Calculated properties

With r²SCAN-L, we obtain for AsS2 [P2_1] (remark: doubtful: it includes the strain energy of another functional's geometry) a formation enthalpy of -0.14 eV/atom.

With HSE06, we obtain for a (0 0 1)-oriented surface of Mo3Pd2N (molybdenum palladium nitride) [P4_132] (slab thickness = 6.8 Å) a density of states N(E) averaged over approximately EF ± 0.2 eV of 0.501 states/eV per atom.